According to DD-PBE0 on HSE06 geometries, Ga on Si's site next to N on O's site in α-quartz SiO2 [P3221] (charge -1, spin 1/2, about C1 symmetry, nucleus: N with 1 Si at 1.69 Å and 1 Ga at 1.87 Å, part of the defect and with the most spin) has an isotropic part of the nitrogen-14 hyperfine tensor of 26.3 MHz, a nitrogen-14 anisotropic hyperfine parameter (A∥ − a)/2 of 40.2 MHz, a ¹⁴N quadrupole coupling constant e²qQ/h of 5.70 MHz and a net unpaired spin inside the atomic Voronoi polyhedron of 0.920 electrons.
At the PBEsol on HSE06 geometries level, a defect pair of a N vacancy and C on the N site in aluminium nitride (charge +1, spin 1/2, about Cs symmetry, nucleus: N with 4 Al at 1.89 to 1.92 Å, 3.7 Å from the atom with the most spin) shows an isotropic part of the nitrogen-14 hyperfine tensor of 5.38 MHz, a nitrogen-14 anisotropic hyperfine parameter (A∥ − a)/2 of 1.64 MHz, a ¹⁴N quadrupole coupling constant e²qQ/h of 0.59 MHz and a net unpaired spin inside the atomic Voronoi polyhedron of 0.034 electrons.
At the r2SCAN on HSE06 geometries level, a defect pair of a Si vacancy and C on the Si site in beta-trisilicon tetranitride (charge 0, spin 1, about C1 symmetry, nucleus: N with 2 Si at 1.70 to 1.72 Å, with the most spin) (remark: the ground state is unsure; in a test radical the isotropic part was over 25% off the all-electron value) shows an isotropic part of the nitrogen-14 hyperfine tensor of 30.3 MHz and a nitrogen-14 anisotropic hyperfine parameter (A∥ − a)/2 of 16.7 MHz.
At the DD-PBE0 on HSE06 geometries level, Zn on the Si site in orthorhombic disilicon dinitride oxide [Cmc2$_{1}$] (charge 0, spin 1, about C1 symmetry, nucleus: N with 2 Si at 1.73 to 1.74 Å and 1 Zn at 1.99 Å, with the most spin, mean of 2 alike) shows an isotropic part of the nitrogen-14 hyperfine tensor of 14.0 MHz, a nitrogen-14 anisotropic hyperfine parameter (A∥ − a)/2 of 19.2 MHz, a ¹⁴N quadrupole coupling constant e²qQ/h of 5.10 MHz and a net unpaired spin inside the atomic Voronoi polyhedron of 0.827 electrons.
According to PBEsol on HSE06 geometries, interstitial Ga in gallium mononitride (charge +2, spin 1/2, about C3v symmetry, nucleus: N with 4 Ga at 1.93 to 1.95 Å, 5.85 Å from the atom with the most spin, mean of 3 alike) has an isotropic part of the nitrogen-14 hyperfine tensor of 4.22 MHz, a nitrogen-14 anisotropic hyperfine parameter (A∥ − a)/2 of 0.41 MHz and a net unpaired spin inside the atomic Voronoi polyhedron of 0.009 electrons.
According to HSE06 hybrid DFT, a defect pair of a substitutional N impurity and a substitutional Au impurity in elemental silicon (charge 0, spin 1, about C3v symmetry, nucleus: N with 3 Si at 1.85 Å, part of the defect, 2.97 Å from the atom with the most spin) (remark: the ground state is unsure) has an isotropic part of the nitrogen-14 hyperfine tensor of 0.03 MHz, a nitrogen-14 anisotropic hyperfine parameter (A∥ − a)/2 of -0.17 MHz, a ¹⁴N quadrupole coupling constant e²qQ/h of -3.08 MHz, an EFG asymmetry (V$_{xx}$ − V$_{yy}$)/V$_{zz}$ of 0.00, a net unpaired spin inside the atomic Voronoi polyhedron of 0.013 electrons and a PAW-sphere p spin population of the atom of 0.005 electrons.
At the PBEsol on HSE06 geometries level, interstitial N in cubic boron nitride [F$\bar{4}$3m] (charge +1, spin 1, about D2d symmetry, nucleus: N with 1 N at 1.24 Å and 2 B at 1.49 Å, part of the defect and with the most spin, mean of 2 alike) shows an isotropic part of the nitrogen-14 hyperfine tensor of 6.68 MHz, a nitrogen-14 anisotropic hyperfine parameter (A∥ − a)/2 of 16.3 MHz, a ¹⁴N quadrupole coupling constant e²qQ/h of -1.01 MHz and a net unpaired spin inside the atomic Voronoi polyhedron of 0.674 electrons.
According to r2SCAN on HSE06 geometries, a defect pair of an O vacancy and N on the O site in β-gallia [C2/m] (charge +2, spin 1/2, on the O site with 4 Ga at a mean 2.01 Å and the O site with 3 Ga at a mean 1.87 Å, about C1 symmetry, nucleus: N with 3 Ga at 1.89 to 1.93 Å, part of the defect and with the most spin) (remark: in a test radical the isotropic part was over 25% off the all-electron value) has an isotropic part of the nitrogen-14 hyperfine tensor of 64.9 MHz and a nitrogen-14 anisotropic hyperfine parameter (A∥ − a)/2 of 41.0 MHz.
According to PBEsol on HSE06 geometries, a defect pair of N on the O site and N on the O site in monoclinic hafnium dioxide [P2$_{1}$/c] (charge +2, spin 1, on the O site with 3 Hf at a mean 2.08 Å and the O site with 3 Hf at a mean 2.08 Å, about C1 symmetry, nucleus: N with 1 N at 1.27 Å and 3 Hf at 2.26 to 2.35 Å, part of the defect, 1.27 Å from the atom with the most spin) has an isotropic part of the nitrogen-14 hyperfine tensor of 6.01 MHz, a nitrogen-14 anisotropic hyperfine parameter (A∥ − a)/2 of -8.83 MHz, a ¹⁴N quadrupole coupling constant e²qQ/h of -1.32 MHz and a net unpaired spin inside the atomic Voronoi polyhedron of 0.700 electrons.